Simulation summary

| formula | symmetry | theory | result |
|---|---|---|---|
| VCo2Zn | Fm-3m, no. 225 | r2SCAN | real relative permittivity (n² − k²) at 633 nm 15; ε″(633 nm) 32 |
| La3CuAl3 | C2/m | r2SCAN | ρλ figure of merit along the worst transport axis 30.9 ×10⁻¹⁶ Ω m² |
| C12H9BrN2 | P-1 | r2SCAN+rVV10 | calculated energy band gap 2.27 eV |
| TaCoIrZn | F-43m, no. 216 | r2SCAN | occupation n_5d per Ta atom 4.1; tantalum 5d band centre (filled states only, Fermi level at zero) -3.40 eV; occupation n_3d per Co atom 7.8; cobalt 3d band centre (filled states only, Fermi level at zero) -2.42 eV; occupation n_5d per Ir atom 8.1; iridium 5d band centre (filled states only, Fermi level at zero) -3.62 eV |